ZrAgGa (space group P-6m2) by r²SCAN => (ρλ)_ab 20.76 10⁻¹⁶ Ω m², c-axis resistivity–mean free path product 9.051 10⁻¹⁶ Ω m²
ScNbC2 (space group #166), on the lattice of TiNbC2 by GGA-PBEsol => (ρλ)_ab 27.25 10⁻¹⁶ Ω m², c-axis resistivity–mean free path product 22.61 10⁻¹⁶ Ω m²